| Crystal | Symmetry | Case | Functional | Remark | Result |
|---|---|---|---|---|---|
| CdZn₃Se₂Te₂ | P3m1 | (11-20) slab, 4.2 Å thick film | SevenNet-0 (machine-learned potential) | - | γ_surf 0.1 J m⁻² |
| Sc4GaAlN2 | P-6m2 | (11-20) surface, 4.8 Å film | DFT-r2SCAN | - | ⟨dNN⟩ 2.258 Å; film thickness (nucleus to nucleus) 3.210 Å; minimum nearest-neighbour distance 2.035 Å |
| Zr3RuFe2 | P4/mmm | neutral Zr vacancy (8-fold site), 24-atom cell | DFT-r2SCAN | - | DOS within ~0.4 eV of EF 0.677 states/eV per atom; spin polarization near the Fermi level -16.79 %; total magnetic moment per cell 10.8 Bohr magnetons; maximum spin magnetic moment on a single atom 2.350 Bohr magnetons |
| Ta₂MnOs | P4/mmm | - | LAK | - | magnetization M 0.0 μB per atom |
| MgCoGa₂ | P2₁/c | - | DFT-PBEsol | - | incompressibility 102 GPa |
| MgYPt₄Al₂ | R-3m | (11-20) slab, 8.6 Å thick film | DFT-r2SCAN | - | work function φ 4.4 eV |
| ScHfSb | P4/nmm | neutral Sb-on-Sc antisite, supercell of 24 atoms | DFT-r2SCAN | - | DOS within ~0.4 eV of EF 0.762 states/eV per atom |
| BaNi2As2O8 | R-3 | Al substituting for Ni, 1 in 8 | DFT-r2SCAN | - | total magnetic moment per cell 13.07 Bohr magnetons; maximum spin magnetic moment on a single atom 1.618 Bohr magnetons |
| Ca₂MnI₆ | R-3 | - | rVV10 | - | lowest Γ-point phonon frequency excluding acoustic modes (imaginary reported as negative) 39.48 1/cm |
| Mo3Co3Al2 | R32 | Pb substituting for Al, 1 in 8 | DFT-r2SCAN | - | substitutional energy 2.4 eV |
| Fe₄Al₃Si | P4/mmm | (110) slab, 7.9 Å thick film | DFT-r2SCAN | - | computed Eg 0.0 eV |
| Au₂CuSn₄ | C2/m | (110) slab, 3.9 Å thick film | DFT-HSE06 | - | work function φ 4.3 eV |
| ZrTiCu₂Si₄ | P4mm | - | DFT-PBEsol | - | V/N 14 Å3/atom |
| Rb₂PdO₂ | Cmc2₁ | (010) slab, 16.8 Å thick film | r²SCAN+D3(BJ) | - | electron affinity (EA) 1.3 eV |
| BeZnS₂ | Pmn2₁ | (010) slab, 7.2 Å thick film | DFT-PBEsol | - | γ_surf 0.6 J m⁻² |
| GeSi₅ | P6₃mc | neutral Ge-site vacancy, 48-atom supercell, Ge-rich conditions | DFT-HSE06 | doubtful: it includes the strain energy of another functional's geometry | formation energy E_f 4.4 eV |
| Sr₂IrO₃ | Immm | (100) slab, 7.3 Å thick film | SevenNet-0 (machine-learned potential) | - | γ_surf 0.9 J m⁻² |
| SnPbGe₄Si₁₀ | Amm2 | - | optB88-vdW | - | strong optical absorption onset E_onset at 10 μm⁻¹ 1.547 eV; power reflection coefficient at 589 nm 48.15 %; index of refraction at 589 nm 4.938; optical constant k at λ = 589 nm 1.683; index of refraction at 193 nm 0.778; optical constant k at λ = 193 nm 2.390 |
| NaF₃ | R-3m | - | vdW-DF2 | - | C33 87.44 GPa; C44 2.24 GPa; Voigt-Reuss-Hill Poisson ratio ν_VRH 0.408 |
| Zr3NbC4 | Cmmm | Mn substituting for Zr (site 1 of 2), 1 in 12 | DFT-r2SCAN | - | a-axis lattice constant 6.557 Å; b 9.261 Å; unit-cell edge length c 3.270 Å; average distance from the dopant site to its 6 nearest neighbors 2.323 Å; lattice volume change on a per-atom basis -1.113 % |
| Si5GeSn4 | C2 | Pb substituting for Si (site 5 of 5), 1 in 15 | DFT-HSE06 | - | substitutional energy 0.4 eV |
| Cd₆ZnS₇ | F222 | Ga on the Cd site (site 1 of 3), on 1 of 12 sublattice sites | MS1 | doubtful: it includes the strain energy of another functional's geometry | substitutional energy 1.1 eV |
| InAl4As4Sb | R3m | - | PET-OMAD-S+D3(BJ) (machine-learned potential) | - | lowest Γ-point phonon frequency excluding acoustic modes (imaginary reported as negative) 34.55 1/cm |
| Zn₄SeTe₃ | P-43m | As on the Se site, on 1 of 4 sublattice sites | DFT-PBEsol | doubtful | substitutional energy 1.5 eV |
| Mn6Ge2P | P-62m | Ga substituting for Ge, 1 in 6 | DFT-PBEsol | - | DOS within ~0.4 eV of EF 0.848 states/eV per atom; spin polarization near the Fermi level 47.47 %; total magnetic moment per cell 26.58 Bohr magnetons; maximum spin magnetic moment on a single atom 2.722 Bohr magnetons |
| CdHg₄Zn₃Te₈ | Cmm2 | neutral Zn-site vacancy (site 1 of 2), 32-atom supercell, referenced to the pure elements | DFT (LDA) | doubtful: it includes the strain energy of another functional's geometry | formation energy E_f 1.6 eV |
| La₂ZnPtO₆ | R-3 | - | DFT-HSE06 | - | computed Eg 3.5 eV |
| MgScTiS₄ | Imma | F on the S site (next to 1 Mg, 1 Sc and 2 Ti), 12.5% F doping | DFT-PBEsol | - | DOS within ~0.4 eV of EF 0.468 states/eV per atom; spin polarization near the Fermi level 1.77 %; total magnetic moment per cell 1.287 Bohr magnetons; maximum spin magnetic moment on a single atom 0.414 Bohr magnetons |
| TiGeTe₄ | - | neutral Ti-site vacancy in a sheet, supercell of 36 atoms | DFT-r2SCAN | - | computed energy separation between the highest filled and lowest empty states 0.000 eV |
| ScGeTe | P4/nmm | (100) slab, 5.7 Å thick film | DFT-r2SCAN | - | work function φ 4.4 eV |
| Ni2AuInSb | P3m1 | Sn substituting for Sb, 1 in 6 | DFT-r2SCAN | - | DOS within ~0.4 eV of EF 0.431 states/eV per atom |
| Pd5Zn2Si | Pbam | (100) surface, 13.4 Å film | DFT-HSE06 | - | work function φ 4.5 eV |